Computed values

Formula  Space group  Case  Functional  Net magnetic moment [μB/atom]
μ-Mo6Co7  -  -  N12  0.13
Sc2Fe2Ge3  Cmcm  -  PBEsol  0.43
CrNi7  Fm-3m  -  r2SCAN  0.85
CrPtF6  P-31c  in the CoPtF6 lattice  HSE06  0.50
FeCo4Ga  C2/m  -  PBEsol  1.41
V2GaS4  I41/amd  -  PBEsol  0.00
MnAg3  P4/mmm  -  r2SCAN  0.00
Co2Pt4AuNi  P4mm  -  HSE12  0.86
CoNi3Se2S2  Cmm2  -  optB86b-vdW  0.18
Gd2Sn2O7  Fd-3m  +5.4% shear strain between [110] and [001]  PBEsol  1.27
Rb2VCl2Br4  I4/mmm  collinear up-up-down state  HSE06  0.04
Sr2FeCrSe6  Fm-3m  at 2 GPa  PBEsol  0.59
EuSrTi2O6  I-42m  -  LDA  0.68
MgMn2Hg2Te5  Cm  -  r2SCAN  1.00
ZnMnPd6  P4/mmm  -  PBEsol  0.50
Ba3Fe2GeO9  P-3m1  -  PBEsol  0.53